Computed values

We ran DFT (LDA) on a neutral Ca vacancy in CaGeO3 in R-3 (40-atom cell, from the pure elements) (remark: doubtful: it includes the strain energy of another functional's geometry) and found that its defect formation enthalpy ΔHf is 9.6 eV.

When the As(Ge) defect in ScGe in C2/c (1 in 14) is calculated with DFT-r2SCAN, the substitution energy is -0.6 eV.

We ran DFT-HSE06 on the Sc₂RuNi (110) surface in P4/mmm (9.0 Å film) and found that its calculated bandgap energy is 0.0 eV.

We ran WC on S substituting for C in tetragonal YC2 in I4/mmm (6.25% S) and found that its N(E) within ~0.4 eV of EF is 0.247 states/eV per atom.